DFT results

We ran MACE-MPA-0 (machine-learned potential) on Rh3NiGa2 [P-3m1] and found that its lowest optical phonon frequency at Γ (imaginary shown as negative) is 112.3 cm-1. When cubic RuAgP [#216] is calculated with DFT-PBEsol, the lowest optical phonon frequency at Γ (imaginary shown as negative) is 198.7 cm-1. We ran PET-OMAD-S (machine-learned potential) on trigonal Ti3TaSn2 [#164] and found that its lowest optical phonon frequency at Γ (imaginary shown as negative) is 89.12 cm-1. We ran DFT (r2SCAN) on vacancy-ordered double perovskite cesium tin(IV) bromide [#225] and found that its lowest optical phonon frequency at Γ (imaginary shown as negative) is 33.31 cm-1, its mean electronic dielectric constant ε_∞ is 3.199, its mean long-wavelength refractive index is 1.789 and its birefringence n_∥ − n_⊥ relative to the optic axis is 0.000. We ran EAM (force field) on Fe7Pt [Cmmm] and found that its lowest optical phonon frequency at Γ (imaginary shown as negative) is 40.03 cm-1. When rhombohedral CdAlPS [#160] is calculated with PET-OMAD-S (machine-learned potential), the lowest optical phonon frequency at Γ (imaginary shown as negative) is 67.10 cm-1. When RbZn4As3 [P4/mmm] is calculated with DFT (r2SCAN) (remark: doubtful: differences from other cells or methods may come from unequal k-meshes, smearings or other settings), the lowest optical phonon frequency at Γ (imaginary shown as negative) is -44.92 cm-1. When hexagonal Mg2PtAl [#194] is calculated with DFT-PBEsol, the lowest optical phonon frequency at Γ (imaginary shown as negative) is 72.57 cm-1. We ran r²SCAN+D3(BJ) on C11H6ClO3P [P-1] (at 4.5 GPa) and found that its lowest optical phonon frequency at Γ (imaginary shown as negative) is 57.66 cm-1. When montroydite (HgO) [Pnma] (+1.5% uniaxial strain along [100], other dimensions held) is calculated with r²SCAN+D3(BJ), the lowest optical phonon frequency at Γ (imaginary shown as negative) is 38.19 cm-1. We ran SevenNet-l3i5 (machine-learned potential) on cubic Y3ZrO [#221] and found that its lowest optical phonon frequency at Γ (imaginary shown as negative) is 110.8 cm-1. We ran SevenNet-l3i5 (machine-learned potential) on Ta2WMoCo8 [P3m1] and found that its lowest optical phonon frequency at Γ (imaginary shown as negative) is 13.61 cm-1. We ran MACE-MPA-0 (machine-learned potential) on trigonal Mn3Co4Pt3 [#156] and found that its lowest optical phonon frequency at Γ (imaginary shown as negative) is 29.71 cm-1. When rhombohedral In6BAs7 [#160] is calculated with PET-MAD-S 1.6 (machine-learned potential), the lowest optical phonon frequency at Γ (imaginary shown as negative) is 25.81 cm-1. We ran MACE-MPA-0 (machine-learned potential) on Fe2Pt3Cu2 [C2/m] and found that its lowest optical phonon frequency at Γ (imaginary shown as negative) is 63.24 cm-1. We ran PET-OMat-S (machine-learned potential) on In3Cu2Co2Sb3 [P3m1] and found that its lowest optical phonon frequency at Γ (imaginary shown as negative) is 45.50 cm-1.